MGGAC predicts that CoPbCsH6 (Cm, no. 8) (remark: doubtful) has an electron effective mass m* of 1.04 m_e.
LAK predicts that CdZn2Se3 (Cmc21, no. 36) (using the Zn2CdS3 cell parameters) has an electron effective mass m* of 0.16 m_e.
N12 predicts that In3Os (P42/mnm, no. 136) has an electron effective mass m* of 0.59 m_e.
PBEsol predicts that Mg2PbSe2Te (P3m1, no. 156) has an electron effective mass m* of 0.25 m_e.
LDA predicts that chalcopyrite MgGeP2 (remark: doubtful) has an electron effective mass m* of 0.34 m_e.
r2SCAN predicts that ScInN2 (P3m1) (-2.4% uniaxial strain along [0001]) has an electron effective mass m* of 0.21 m_e.
r2SCAN gives ZrSSe (P63mc) an electron effective mass m* of 0.70 m_e.
HSE06+D3(BJ) predicts that C3H5N3O8 (Cmc21, no. 36) (-1.5% biaxial strain parallel to (001)) has an electron effective mass m* of 5.74 m_e.
PBEsol predicts that CsB3S5 (P1) (+3% uniaxial strain along [100]) has an electron effective mass m* of 1.10 m_e.
PBEsol gives CsHgGaF6 (P312) an electron effective mass m* of 0.76 m_e.
rev-vdW-DF2 gives Al2ZnSe4 (R-3m, no. 166) (+3% biaxial strain parallel to (0001)) an electron effective mass m* of 0.13 m_e.
LDA predicts that NbBiO4 (C2/c, no. 15) has an electron effective mass m* of 1.08 m_e.
LDA predicts that NaCu2VS4 (P-42m) has an electron effective mass m* of 2.57 m_e.
PBEsol predicts that TiZrHf2O8 (P-42m, no. 111) (-0.5% biaxial strain parallel to (001)) (remark: doubtful) has an electron effective mass m* of 1.95 m_e.
HSE06 gives MnCaBaO4 (I4mm, no. 107) (under uniaxial strain of +0.5% in the [001] direction) (remark: doubtful) an electron effective mass m* of 0.44 m_e.
r2SCAN gives Bi2MgK2Rb2 (R-3m, no. 166) (using the Rb2K2CdBi2 cell parameters) an electron effective mass m* of 0.18 m_e.